{"formula": "thermal NiSi ALD (Ni(iPr-dad)2 → SiH₂I₂) on the (111) face of NiSi terminated by both Ni and Si", "case": "doses: 10 Pa for 2 s then 100 Pa for 10 s, with 5 s purges, iPr-dad: 1,4-diisopropyl-1,4-diazabutadiene", "xc": "a mean-field microkinetic model on optB88-vdW//rev-vdW-DF2 (worse than guessing on published processes)", "remark": "this model missed its lab check; growth from the precursor alone may be false; the model has no sink for the precursor's carbon, so any that stays limits growth; some by-products' volatility is assumed; self-limited growth, off the film's composition, with solid SiC favoured", "net growth per cycle (GPC) of Ni at 400 °C [atoms/nm²]": 0.30, "net growth per cycle (GPC) of Si at 400 °C [atoms/nm²]": 0.60}
{"formula": "Ni(CH₂CHCH₂)₂/SiH₄ thermal ALD process for Ni₂Si on Ni-terminated δ-Ni₂Si(100) (indexed with b < a < c)", "case": "doses: 10 Pa for 2 s then 100 Pa for 10 s, with 5 s purges", "xc": "a mean-field microkinetic model on optB88-vdW//rev-vdW-DF2 (worse than guessing on published processes)", "remark": "this model missed its lab check; growth from the precursor alone may be false; the precursor already loosens a ligand as it lands; the model has no sink for the precursor's carbon, so any that stays limits growth; saturation is unsure, as dense layers rebuild the surface; unlimited, CVD-like growth from an endless supply of gas, off the film's composition, with solid C favoured; the amount may depend on the film's assumed reach", "net growth per cycle (GPC) of Ni at 300 °C [atoms/nm²]": 1400, "net growth per cycle (GPC) of Si at 300 °C [atoms/nm²]": 2800}
{"formula": "thermal ALD of NiSi2 on Si-terminated NiSi2(111) from NiCp(NO), then SiH3N(CH3)2", "case": "doses: 10 Pa for 2 s then 100 Pa for 10 s, with 5 s purges", "xc": "a mean-field microkinetic model on rev-vdW-DF2 (worse than guessing on published processes)", "remark": "this model missed its lab check; growth from the precursor alone may be false; the model has no sink for the precursor's carbon, so any that stays limits growth; saturation is unsure, as dense layers rebuild the surface; no growth of NiSi2, with solid SiO2 favoured; that may be false, as this functional puts deposition too far uphill", "net growth per cycle (GPC) of Ni at 200 °C [atoms/nm²]": 0.00, "net growth per cycle (GPC) of Si at 200 °C [atoms/nm²]": 0.00, "net growth per cycle (GPC) of Ni at 300 °C [atoms/nm²]": 0.00, "net growth per cycle (GPC) of Si at 300 °C [atoms/nm²]": 0.00, "net growth per cycle (GPC) of Ni at 400 °C [atoms/nm²]": 0.00, "net growth per cycle (GPC) of Si at 400 °C [atoms/nm²]": 0.00}